Calculated properties

Zn5CdSTe2Se3 (Cm) by rev-vdW-DF2 => energy of mixing from CdZn5SSe5 and CdZn5STe5 in the Cm structure 10.21 meV/atom